DFT results

Crystal & Symmetry & Case & Theory & Remark & Result \\
\hline
BaAl$_2$O$_4$ (barium aluminate) & No. 40 & +2% equibiaxial strain in (001) & SCAN+rVV10 & - & energy relative to the unstrained cell 6.762 meV/atom; mean in-plane stress, positive in tension 3.812 GPa \\
γ-germanium nitride & - & uniaxial [111] strain of +3% & PBEsol+D3(BJ) & - & energy relative to the unstrained cell 13.68 meV/atom; uniaxial stress, positive in tension 15.05 GPa \\
Mg$_3$AlGaSe$_6$ & No. 160 & uniaxial [1$\bar{1}$00] strain of -1.5% & rVV10 & - & energy relative to the unstrained cell 0.780 meV/atom; uniaxial stress, positive in tension -0.654 GPa \\
IO2F & Cc & +1% biaxial strain in the (010) plane & PBEsol+D3(BJ) & doubtful: this method may have relaxed the cell to another structure than the given one & energy relative to the unstrained cell 0.712 meV/atom; mean in-plane stress, positive in tension 0.803 GPa \\
BaPdO$_3$ & No. 186 & uniaxial [11$\bar{2}$0] strain of +1.2% & r2SCAN+D3(BJ)-ATM+SOC & - & energy relative to the unstrained cell 0.732 meV/atom; uniaxial stress, positive in tension 1.294 GPa \\
ordered Mg$_{0.4}$Zn$_{0.6}$S$_{0.2}$Se$_{0.8}$ & No. 160 & -1.6% equibiaxial strain in (10$\bar{1}$0) & PBEsol & - & energy relative to the unstrained cell 3.701 meV/atom; mean in-plane stress, positive in tension -1.617 GPa \\
AgCd$_2$AlTe$_4$ & No. 121 & +3% equibiaxial strain in (001) & PBEsol & - & energy relative to the unstrained cell 7.339 meV/atom; mean in-plane stress, positive in tension 1.199 GPa \\
PtSBr$_2$ & No. 11 & +2% equibiaxial strain in (100) & r2SCAN+rVV10 & - & energy relative to the unstrained cell 3.852 meV/atom; mean in-plane stress, positive in tension 1.227 GPa \\
Hf$_2$GeN & No. 194 & +1.2% equibiaxial strain in (0001) & LAK & doubtful & energy relative to the unstrained cell 2.938 meV/atom \\
Ga$_2$AlP$_2$As & No. 119 & -2.25% equibiaxial strain in (001) & PBEsol & - & energy relative to the unstrained cell 9.299 meV/atom; mean in-plane stress, positive in tension -3.097 GPa \\
SrNiRuGe$_2$ & No. 119 & -3% equibiaxial strain in (001) & MACE-MPA-0 (machine-learned potential) & - & energy relative to the unstrained cell 10.57 meV/atom; mean in-plane stress, positive in tension -2.919 GPa \\
CoB & Pnma & +3% biaxial strain in the (010) plane, other dimensions held & HSEsol & - & energy relative to the unstrained cell 31.21 meV/atom; mean in-plane stress, positive in tension 21.28 GPa \\